formula, symmetry, functional, result
C₅H₆O₂, "P2₁2₁2₁, orthorhombic", r2SCAN+rVV10, electron density of states mass 2.4 m_e; effective density of conduction states at 300 K 9.3e+19 per cm³; distance to the next conduction band 0.11 eV; hole mass 11 m_e; hole density of states mass 15 m_e; effective density of valence states at 300 K 1.4e+21 per cm³
RbNaTl₂I₄, "P2/m, monoclinic", r2SCAN+rVV10, electron density of states mass 0.52 m_e; effective density of conduction states at 300 K 9.5e+18 per cm³; distance to the next conduction band 0.37 eV; hole mass 1.1 m_e; hole density of states mass 1.0 m_e; effective density of valence states at 300 K 2.7e+19 per cm³
perovskite PrRhO₃, -, r²SCAN, electron density of states mass 5.3 m_e; effective density of conduction states at 300 K 3.1e+20 per cm³; distance to the next conduction band 0.00 eV; hole mass 2.0 m_e; hole density of states mass 2.0 m_e; effective density of valence states at 300 K 6.9e+19 per cm³
Rb3YPu2S6, C2/m, r2SCAN+rVV10, electron density of states mass 17 m_e; effective density of conduction states at 300 K 1.8e+21 per cm³; distance to the next conduction band of its spin 0.00 eV; hole density of states mass 22 m_e; effective density of valence states at 300 K 2.6e+21 per cm³; distance to the next valence band of its spin 0.00 eV
FeAlTeO6, P-31c, r2SCAN+U, electron density of states mass 13 m_e; effective density of conduction states at 300 K 1.1e+21 per cm³; distance to the next conduction band of its spin 0.00 eV; hole mass 3.2 m_e; hole density of states mass 8.3 m_e; effective density of valence states at 300 K 6e+20 per cm³
Tl₄AtBr₃, "Cmmm, orthorhombic", r2SCAN+rVV10, electron density of states mass 0.49 m_e; effective density of conduction states at 300 K 8.5e+18 per cm³; distance to the next conduction band 0.09 eV; hole mass 0.38 m_e; hole density of states mass 0.44 m_e; effective density of valence states at 300 K 7.3e+18 per cm³
Cs₂NpF₈, "I4/mmm, tetragonal", r²SCAN, electron density of states mass 29 m_e; effective density of conduction states at 300 K 4e+21 per cm³; distance to the next conduction band of its spin 0.00 eV; distance to the conduction bottom of the other spin 0.76 eV; hole density of states mass 16 m_e; effective density of valence states at 300 K 1.7e+21 per cm³
C₁₄H₁₄F₃NO₃, "P1̄, triclinic", r2SCAN+rVV10, electron density of states mass 6.8 m_e; effective density of conduction states at 300 K 4.4e+20 per cm³; distance to the next conduction band 0.15 eV; hole mass 11 m_e; hole density of states mass 9.6 m_e; effective density of valence states at 300 K 7.5e+20 per cm³
Gd2O2(CN2), P63/mmc, r²SCAN, electron density of states mass 7.9 m_e; effective density of conduction states at 300 K 5.5e+20 per cm³; distance to the next conduction band of its spin 0.00 eV; hole mass 3.0 m_e; hole density of states mass 6.5 m_e; effective density of valence states at 300 K 4.1e+20 per cm³
YInMo₂O₈, "P3̄m1, trigonal", r2SCAN+U, electron density of states mass 3.8 m_e; effective density of conduction states at 300 K 1.9e+20 per cm³; distance to the next conduction band 0.00 eV; hole mass 2.6 m_e; hole density of states mass 2.8 m_e; effective density of valence states at 300 K 1.2e+20 per cm³
LiCrF₄, "I4₁md, tetragonal", r2SCAN+U, electron density of states mass 7.4 m_e; effective density of conduction states at 300 K 5.1e+20 per cm³; distance to the next conduction band of its spin 0.27 eV; distance to the conduction bottom of the other spin 1.08 eV; hole mass 25 m_e; hole density of states mass 22 m_e
RbGa3Br8, C2/m, r2SCAN+rVV10, electron density of states mass 3.4 m_e; effective density of conduction states at 300 K 1.6e+20 per cm³; distance to the next conduction band 0.11 eV; hole mass 4.2 m_e; hole density of states mass 9.3 m_e; effective density of valence states at 300 K 7.1e+20 per cm³
Tl6TeS2, P31m, r2SCAN+rVV10, electron density of states mass 1.6 m_e; effective density of conduction states at 300 K 5e+19 per cm³; distance to the next conduction band 0.48 eV; hole mass 0.50 m_e; hole density of states mass 2.2 m_e; effective density of valence states at 300 K 8.3e+19 per cm³
RbNaHfCl6, P-31c, r2SCAN+rVV10, electron density of states mass 12 m_e; effective density of conduction states at 300 K 1.1e+21 per cm³; distance to the next conduction band 0.00 eV; hole mass 26 m_e; hole density of states mass 29 m_e; effective density of valence states at 300 K 3.9e+21 per cm³
CsHgPuS3, Cmcm, r2SCAN+rVV10, electron density of states mass 4.9 m_e; effective density of conduction states at 300 K 2.7e+20 per cm³; distance to the next conduction band of its spin 0.07 eV; distance to the conduction bottom of the other spin 0.29 eV; hole mass 3.1 m_e; hole density of states mass 2.3 m_e
KGa(CO₃)₂, "R3̄, rhombohedral", r²SCAN, electron density of states mass 1.2 m_e; effective density of conduction states at 300 K 3.3e+19 per cm³; distance to the next conduction band 1.16 eV; hole mass 7.1 m_e; hole density of states mass 19 m_e; effective density of valence states at 300 K 2e+21 per cm³